Simulation summary

Au2Al intermetallic (space group Cmc2_1), (010) surface, 17.7 Å thick film; r2SCAN+D3(BJ); density of states within about 0.2 eV of the Fermi level 0.284 states/eV per atom
Hf2TiTe6 (space group C2/m), sheet, 1 layer; HSE06+D3(BJ); density of states within about 0.2 eV of the Fermi level 0.204 states/eV per atom